Simulation summary

| crystal | symmetry | method | computed band gap [eV] |
|---|---|---|---|
| monoclinic KBBr₃ | P2₁/c, no. 14 | DFT-HSE06 | 5.55 |